Computed values

Task: estimate the r²SCAN result for La3Ir4Ga2 in C2/m.
Answer: Bader volume averaged over La sites 21.6 Å³, Bader volume averaged over Ir sites 24.2 Å³ and Bader volume averaged over Ga sites 15.9 Å³

Task: estimate the r2SCAN+rVV10 result for C6H9NO3 in Pca21.
Answer: Bader volume averaged over C sites 7.0 Å³, Bader volume averaged over H sites 6.2 Å³, Bader volume averaged over O sites 17.0 Å³ and Bader volume averaged over N sites 13.8 Å³

Task: estimate the r²SCAN result for Y6CuZn5 in Cmmm.
Answer: Bader volume averaged over Y sites 17.4 Å³, Bader volume averaged over Cu sites 26.7 Å³ and Bader volume averaged over Zn sites 27.4 Å³

Task: estimate the r2SCAN+rVV10 result for ordered ZnBr1.5Cl0.5 in Pmm2.
Answer: Bader volume averaged over Zn sites 13.3 Å³, Bader volume averaged over Br sites 34.8 Å³ and Bader volume averaged over Cl sites 30.2 Å³

Q: What does r2SCAN+rVV10 give for C15H30O4 in P1?
A: The Bader volume averaged over C sites is 7.7 Å³, the Bader volume averaged over H sites is 5.9 Å³ and the Bader volume averaged over O sites is 15.5 Å³.

Q: What does r2SCAN+rVV10 give for C8H6EuNO8 in P-1?
A: The Bader volume averaged over N sites is 9.5 Å³, the Bader volume averaged over H sites is 4.1 Å³, the Bader volume averaged over Eu sites is 14.8 Å³, the Bader volume averaged over C sites is 8.6 Å³ and the Bader volume averaged over O sites is 15.8 Å³.

Task: estimate the r²SCAN result for andalusite (Al2SiO5).
Answer: Bader volume averaged over Al sites 3.3 Å³, Bader volume averaged over Si sites 2.7 Å³ and Bader volume averaged over O sites 14.7 Å³

Task: estimate the r2SCAN+rVV10 result for BaLaBr5 in C2/c.
Answer: Bader volume averaged over Ba sites 27.9 Å³, Bader volume averaged over La sites 20.9 Å³ and Bader volume averaged over Br sites 34.6 Å³

Task: estimate the r²SCAN result for LaZn3 in Cmcm.
Answer: Bader volume averaged over La sites 22.9 Å³ and Bader volume averaged over Zn sites 19.1 Å³

Q: What does r²SCAN give for Sr2Pt4Zn3Sb in P-4m2?
A: The Bader volume averaged over Sr sites is 18.1 Å³, the Bader volume averaged over Pt sites is 25.7 Å³, the Bader volume averaged over Zn sites is 14.1 Å³ and the Bader volume averaged over Sb sites is 21.8 Å³.

Q: What does r²SCAN give for Mg5In2Ga5 in C2/m?
A: The Bader volume averaged over Mg sites is 7.4 Å³, the Bader volume averaged over In sites is 35.4 Å³ and the Bader volume averaged over Ga sites is 26.7 Å³.

Q: What does r²SCAN give for Eu3GdV4O16 in C222?
A: The Bader volume averaged over Eu sites is 14.5 Å³, the Bader volume averaged over Gd sites is 14.0 Å³, the Bader volume averaged over V sites is 7.5 Å³ and the Bader volume averaged over O sites is 15.4 Å³.

Task: estimate the r²SCAN result for Zr2IrPt5 in Pbam.
Answer: Bader volume averaged over Zr sites 11.4 Å³, Bader volume averaged over Ir sites 17.5 Å³ and Bader volume averaged over Pt sites 17.7 Å³

Task: estimate the r2SCAN+rVV10 result for C10H16CoN2O4S4 in P21/c.
Answer: Bader volume averaged over N sites 9.4 Å³, Bader volume averaged over H sites 5.9 Å³, Bader volume averaged over Co sites 9.6 Å³, Bader volume averaged over C sites 10.0 Å³, Bader volume averaged over O sites 13.4 Å³ and Bader volume averaged over S sites 26.6 Å³

Q: What does r²SCAN give for La2MnAgC in P4/mmm?
A: The Bader volume averaged over La sites is 23.4 Å³, the Bader volume averaged over Mn sites is 18.9 Å³, the Bader volume averaged over Ag sites is 31.6 Å³ and the Bader volume averaged over C sites is 15.8 Å³.

Task: estimate the r2SCAN+rVV10 result for C10H9BrRu in P21/m.
Answer: Bader volume averaged over Ru sites 17.9 Å³, Bader volume averaged over C sites 10.5 Å³, Bader volume averaged over H sites 6.1 Å³ and Bader volume averaged over Br sites 35.0 Å³